{"compound": "Ba2In2SnN4", "space_group": "C2/c", "system": "no spin", "method": "r²SCAN", "density [g/cm³]": 6.38, "cohesive energy [eV/atom]": 3.69}
{"compound": "GeBi", "space_group": "P-3m1", "method": "r2SCAN+rVV10", "density [g/cm³]": 7.59, "cohesive energy [eV/atom]": 3.14, "states at Fermi level [per eV per atom]": 0.093}